- Al1 In5 P6 [Cm]: r²SCAN effective mass of electrons 0.10 m0
- NiAs-type AlAs [P63/mmc]: GGA-PBE density of states within about 0.2 eV of the Fermi energy 0.200 states/eV per atom, mean Fermi velocity ⟨vF⟩ 6.849 10⁵ m/s